Calculated properties

GeZnO2 (P3m1, #156); GGA-PBEsol; volumetric mass density 4.946 g/cm^3; average distance from each atom to its closest neighbor 1.985 Å; unit cell dimension a 3.222 Å